rev-vdW-DF2//r2SCAN+rVV10 predicts that MoO2Cl2 adsorbed on a full inhibitor layer of 3-hexyne (bound by hexyne → C6H9* + ½ H2; 3.4 per nm²) on bare Co(0001) (1.47 nm² cell) (remark: not checked against measurements) has a molecular adsorption energy (negative if bound) of -0.38 eV.
r2SCAN+rVV10 on rescaled r2SCAN geometries gives the H–vacancy complex in hafnium (P63/mmc, No. 194) (H next to 3 Hf) a binding energy of interstitial H to the vacancy (positive if they attract, without zero-point energy) of 0.47 eV and a binding energy of interstitial H to the vacancy (positive if they attract, with zero-point energy from r2SCAN) of 0.50 eV.
rev-vdW-DF2//r2SCAN+rVV10 predicts that the reaction O-[C4H12NSi]* + MoO2Cl2 → O-MoOCl2(O[C4H12NSi])* at a full inhibitor layer of bis(dimethylamino)dimethylsilane (bound by SiMe2(NMe2)2 + H* → SiC4H12N* + C2H7N; 2.3 per nm²) on hydroxylated monoclinic ZrO2(-111), with 4.5 bridging OH per nm² (1.33 nm² cell) (remark: not checked against measurements; the reference layer relaxed to a lower form) has a reaction energy (from the separated reactants to the adsorbed products) of 0.42 eV.
r2SCAN+rVV10 gives the reaction [C2H3O2]* + WCl5 → Cl* + [C2H3O2]WCl4 at a full inhibitor layer of acetic acid (bound by AcOH + OH* → C2H3O2* + H2O; 3.4 per nm²) on a-SiO2 (4.1 OH/nm²) (1.45 nm² cell) (remark: an unconfirmed saddle; one patch of a glass that a learned potential made; the slab has a lower form) a reacting W-O distance at the transition state of 2.39 Å, a reacting Cl-Si distance at the transition state of 2.52 Å, a reacting W-Cl distance at the transition state of 2.55 Å and a reacting O-Si distance at the transition state of 1.87 Å.
PBEsol ΔSCF on r2SCAN+rVV10 geometries predicts that a surface Ru atom (bonded to 6 Al and 4 Ru, and to Cl of the adsorbate; 0.1 Å above the adsorbate-free surface's top heavy atom; one of 2 alike) beside reacted SiCl2 (split into ClSi (on Al and Ru) and Cl (on Al and Ru)) on clean (110) surface of RuAl (coverage 1.00 per nm²) (remark: its lab check passed, but had no case like this; other products may be lower) has a core-level Ru 3d5/2 binding-energy shift (relative to the substrate's own line) of -0.01 eV.
DFT-r2SCAN gives a pair made of carbon replacing oxygen and a hydrogen interstitial defect (C_O–H_i) in α-alumina (R-3c, No. 167) (charge +3, C1 symmetry, local vibrational mode: the 4th highest of 4) (remark: its lab check passed, but had no case like this) a harmonic wavenumber of 949 cm-1, a harmonic wavenumber (¹³C in place of ¹²C at the defect's C) of 927 cm-1 and a harmonic wavenumber (¹⁸O in place of ¹⁶O at an O 1.47 Å from the defect's C) of 938 cm-1.
HISS gives molecular O2 at an interstitial site in a-In-Zn-O (In:Zn atomic ratio 1:3) (remark: a learned potential made the glass; not checked against measurements, and a related check on crystals missed) a standard deviation over sites beside voids of the effective correlation energy U of 0.41 eV.
rev-vdW-DF2 predicts that interstitial C at the coincidence interface of Al-terminated θ-CuAl2(001) with two sheets of graphene (one solute atom per 1.08 nm², matched at 3:20 surface cells, rotated by 15°, graphene strained by 3.5% and -0.4%) (remark: the same calculation in r2SCAN missed its lab check; an idealized interface, with no sites tried inside the graphene) has a Rice-Wang change in the work of separation per solute atom (negative if embrittling) (solute on the CuAl2 fracture surface) of -0.03 eV.
ωB97M-V//ωB97X-D3(BJ) predicts that the gas-phase dissociation LaEtCl2 → LaEtCl + Cl (remark: not checked against measurements) has a bond dissociation energy at 0 K of 5.47 eV.
transition-state theory on rev-vdW-DF2//r2SCAN+rVV10 predicts that the reaction Mo(MeCp)(CO)2(NO) → O* + C8H7MoNO2* (Mo(MeCp)(CO)2(NO) = dicarbonyl(methylcyclopentadienyl)(nitrosyl)molybdenum) at a full inhibitor layer of (dimethylamino)trimethylsilane (bound by SiMe3(NMe2) → SiC5H14N* + ½ H2; 2.0 per nm²) on clean Mo(110) (1.54 nm² cell, gas at 10 Pa) (remark: not checked against measurements; from a constrained structure, not a true saddle; the inhibitors move aside, over an unknown barrier; the rate leaves out the wait in a deeper state, so may be far too fast; the top may be a constrained point on the way into the layer; with estimated vibrations) has a log10 of the net rate per site in s⁻¹, ignoring competing reactions (150 °C) of -2.6, a log10 of the net rate per site in s⁻¹, ignoring competing reactions (250 °C) of -2.5 and a log10 of the net rate per site in s⁻¹, ignoring competing reactions (350 °C) of -2.4.
transition-state theory on rev-vdW-DF2//r2SCAN+rVV10 gives the reaction [C5H7O2]* + HfCp2Cl2 → Cl* + [C5H7O2]Hf(C5H5)2Cl (HfCp2Cl2 = dichlorobis(cyclopentadienyl)hafnium) at a full inhibitor layer of acetylacetone (enol) (bound by Hacac + NH2* → C5H7O2* + NH3; 3.4 per nm²) on amorphous Si3N4 with 4.3 NH2 and 4.3 NH per nm² (1.16 nm² cell, gas at 10 Pa) (remark: not checked against measurements; from a constrained structure, not a true saddle; its edge-sharing tetrahedra may be unusually reactive; one patch of a glass that a learned potential made; the final products' energy is unknown; the slab has a lower form; with estimated vibrations) a log10 of the net rate per site in s⁻¹, ignoring competing reactions (150 °C) of -62.6, a log10 of the net rate per site in s⁻¹, ignoring competing reactions (250 °C) of -51.1 and a log10 of the net rate per site in s⁻¹, ignoring competing reactions (350 °C) of -43.3.
harmonic transition-state theory on optB88-vdW//rev-vdW-DF2 gives the reaction SiClI* → SiI* + Cl* on Si-terminated tetragonal MoSi2(112) (remark: the same calculation in rev-vdW-DF2 missed its lab check on barriers; the surface itself rearranges) a log10 of the backward rate constant in s⁻¹ (300 °C, per site at unit coverages) of 7.5.
r2SCAN+rVV10 on rescaled rev-vdW-DF2 geometries predicts that Si in place of one Mo atom 2.4 Å below the Si-terminated Mo3Si(110) surface (remark: the same calculation in rev-vdW-DF2 missed its lab check on pure metals) has a substitution energy (Si taken from solid Si, Mo returned to solid Mo) of 1.06 eV and a segregation energy (from the like site 4.1 Å deep, negative if this site is favored) of -0.10 eV.
ωB97M-V//ωB97X-D3(BJ) predicts that gaseous InEtCl2 (name: dichloro(ethyl)indium) has a change in the cation's energy on relaxing from the neutral's geometry of -0.89 eV and a change in the anion's energy on relaxing from the neutral's geometry of -1.45 eV.
r2SCAN+rVV10 + SOC predicts that substitutional Re on the Mo site in freestanding MoSi2N4 monolayer (remark: a shallow level, mostly set by the cell's size; depends on the cell's size; such values missed their lab check) has a transition level above valence band (+1/0) of 1.43 eV, a transition level below conduction band (+1/0) of 0.48 eV and a transition level relative to the vacuum level (+1/0) of -4.05 eV.
ωB97M-V//ωB97X-D3(BJ) predicts that the gas-phase dissociative electron attachment e⁻ + GaCl2(NEt2) → GaCl(NEt2) + Cl⁻ (remark: not checked against measurements) has a thermochemical threshold energy at 0 K of 0.77 eV.
harmonic transition-state theory on optB88-vdW//rev-vdW-DF2 gives the reaction Al(CH2CHCH2)(C2H5)* → Al(CH2CHCH2)* + C2H5* on Al/Ni-terminated NiAl(110) (remark: the same calculation in rev-vdW-DF2 missed its lab check on barriers) a log10 of the forward rate constant in s⁻¹ (200 °C) of 4.5, a log10 of the forward rate constant in s⁻¹ (300 °C) of 6.0, a log10 of the forward rate constant in s⁻¹ (400 °C) of 7.1 and a log10 of the backward rate constant in s⁻¹ (300 °C, per site at unit coverages) of 9.8.
rev-vdW-DF2 predicts that an adlayer of NO on Si-terminated Mo5Si3(110) (1.01 nm² cell) (remark: the surface itself rearranges) has a work function (9.9 per nm²) of 6.36 eV, a mean Bader charge per adsorbate (9.9 per nm²) of -1.59 e, a work function (10.9 per nm²) of 6.36 eV and a mean Bader charge per adsorbate (10.9 per nm²) of -1.54 e.
scalar-relativistic r2SCAN predicts that an isolated neutral Pd–Hg atom pair (lowest electronic state found, spin-unrestricted) has a net number of unpaired spins (2 Å apart) of 0.00, a net number of unpaired spins (2.2 Å apart) of 0.00 and a net number of unpaired spins (2.4 Å apart) of 0.00.
r2SCAN+rVV10 gives wurtzite AlN doped with 16.7% Sc on the cation sites ((0001) film at 0% biaxial strain, one quasi-random Al40Sc8N48 cell) a mean Born effective charge of Al (perpendicular to c) of 2.58 e, a mean Born effective charge of Al (along c) of 2.72 e, a mean Born effective charge of Sc (perpendicular to c) of 2.96 e, a mean Born effective charge of Sc (along c) of 3.23 e, a mean Born effective charge of N (perpendicular to c) of -2.64 e and a mean Born effective charge of N (along c) of -2.80 e.
HSE06 on r2SCAN geometries gives Be-doped InP (F-43m, 6.1×10²⁰ cm⁻³, 3.12% of In sites substituted) (periodic array of neutral dopants, at the undoped r2SCAN+rVV10 lattice, no spin-orbit coupling) (remark: not checked against measurements) a Fermi level below the valence band edge of 0.178 eV and a Fermi level below the conduction band edge of 1.561 eV.
HSE06 on r2SCAN+rVV10 geometries gives a free-standing (100) film of 8 cation layers cut from tetragonal (P42/nmc) HfO2 (indexed on a 3.6 × 3.6 × 5.2 Å cell, with 1 × (O added as a peroxide) on each face per 37 Å² cell) (remark: this method missed its lab check; it may have no barrier to the lower form; only metastable; the k-mesh can miss a band edge) an ionisation energy (from the bulk band edge, mean of both faces) of 7.77 eV.
DD-PBE0 on HSE06 geometries gives B on Si's site next to N on Si's site in diamond cubic Si (Fd-3m) (charge -1, spin 1/2, about C3v symmetry, nucleus: Si with 1 B at 2.01 Å and 3 Si at 2.36 to 2.38 Å, 2.01 Å from the atom with the most spin, mean of 3 alike) (remark: sensitive to the k-mesh) a net spin on the atom (in its Voronoi cell) of 0.016 electrons.
PBE0-D3(BJ)//ωB97X-D3(BJ) predicts that the gas-phase dissociation FeCpEt(CO) → FeEt(CO) + Cp (remark: not checked against measurements; a ground state's spin is unsure) has a bond dissociation energy at 0 K of 2.88 eV.
r2SCAN+rVV10 gives a shorted BaTiO3-based FeCAP (P4mm phase, (001) orientation) with V(001) electrodes (17 cation planes thick, ending in BaO, bcc V strained to fit the film, abrupt single-domain model, polarity named as it started) (remark: not checked against measurements) a mean out-of-plane polar cation-anion offset in the bulk of 0.14 Å.
r2SCAN with semicore states gives an O atom (bonded to 2 In and 2 Zn at 1.92 to 2.33 Å) in amorphous indium gallium zinc oxide with an atomic ratio of In:Ga:Zn = 5:1:6 (defect-free, quenched sample 2) (remark: such values missed their lab check; a learned potential made the glass) a quadrupole coupling C_Q of ¹⁷O of 0.33 MHz.
ωB97M-V//ωB97X-D3(BJ) gives the gas-phase dissociative electron attachment e⁻ + AlCl(NMe2)2 → Al(NMe2)2⁻ + Cl (remark: not checked against measurements) a thermochemical threshold energy at 0 K of 4.08 eV.
DFT-PBEsol gives rhenium replacing cobalt (Re_Co) in B20 cobalt monosilicide (P213, No. 198) (remark: not checked against measurements) a change in formation energy at a hydrostatic volume change of -1.5% of 192 meV, a change in formation energy at a hydrostatic volume change of +1.5% of -182 meV, a change in formation energy at -2% biaxial strain in the (001) plane of 329 meV, a change in formation energy at +2% biaxial strain in the (001) plane of -280 meV, a change in formation energy at -1% strain under uniaxial stress along [100] of 56 meV and a change in formation energy at +1% strain under uniaxial stress along [100] of -53 meV.
DFT-r2SCAN predicts that a Zn atom (bonded to 4 O; 3.72 Å from the defect) at interstitial H (charge -1; as H on metal; nearest metals In at 1.8 Å, Zn at 1.9 Å, In at 2.3 Å, Ga at 2.5 Å and Zn at 3.4 Å) in amorphous In-Ga-Zn oxide (In:Ga:Zn = 5:1:3) (remark: not checked against measurements; a learned potential made the glass; usually not the lowest form at this charge; without the cell's charged background, about 0.2 eV higher per unit of positive charge; with the core hole its sign may differ) has an initial-state Zn 1s binding-energy shift (relative to its element's mean in the defect-free film) of -0.11 eV and an initial-state Zn 1s binding-energy shift (relative to the same atom without the defect) of -0.20 eV.
scalar-relativistic ωB97M-V predicts that an isolated neutral Ar–Pd atom pair (lowest electronic state found, relative to the separate atoms) (remark: not checked against measurements) has an interaction energy (2 Å apart) of 1.092 eV, an interaction energy (2.2 Å apart) of 0.298 eV and an interaction energy (2.4 Å apart) of 0.023 eV.
HSE06 on r2SCAN geometries predicts that an In atom (bonded to 6 O; to 5 O without the defect; 2.58 Å from the defect) at interstitial H (charge +1; as a hydroxyl; nearest metals Zn at 2.5 Å, Ga at 2.5 Å, In at 2.6 Å, In at 2.8 Å and In at 2.9 Å) in amorphous indium gallium zinc oxide with an atomic ratio of In:Ga:Zn = 3:1:2 (remark: such values missed their lab check, which had only other elements; a learned potential made the glass) has a quadrupole coupling C_Q of ¹¹⁵In of 293 MHz.
DFT-r2SCAN predicts that zincblende AlN with 18.8% Ge and 6.25% charge-compensating vacancies on the cation sublattice (stress-free, one quasi-random Al36Ge9N48 cell) (remark: not checked against measurements) has an energy relative to the wurtzite phase of 56.3 meV per formula unit.